Simulation summary

formula, symmetry, case, functional, remark, E_surf [J/m^2]
RhCo3Pt, "R3m, #160", "(11-20) surface, film 3.9 angstroms in thickness", MACE-MPA-0 (machine-learned potential), -, 2.24
Zn2OSe, "I-42d, #122", "(110) surface, film 5.4 angstroms in thickness", PBEsol, -, 0.56
Ta2Al3, "Fdd2, #43", "(100) surface, film 9.1 angstroms in thickness", HSE06, doubtful: it includes the strain energy of another functional's geometry, 1.71
K3OBr, P4/mbm, "(100) surface, 14.5 Å film", r2SCAN+D3(BJ)-ATM, -, 0.37
Fe5Pt4Ni, "Pmmm, #47", "(110) surface, film 6.5 angstroms in thickness", PET-OMat-S (machine-learned potential), -, 1.82
Fe4Pt3Ni, "P4/mmm, #123", "(110) surface, film 7.5 angstroms in thickness", HSE06, doubtful: it includes the strain energy of another functional's geometry, 2.04
La3BiS2, "P-3m1, #164", "(11-20) surface, film 6.4 angstroms in thickness", HSE06, doubtful: it includes the strain energy of another functional's geometry, 0.89
CoPdSb2, "P-3m1, #164", "(10-10) surface, film 6.8 angstroms in thickness", HSE06, doubtful: it includes the strain energy of another functional's geometry, 0.99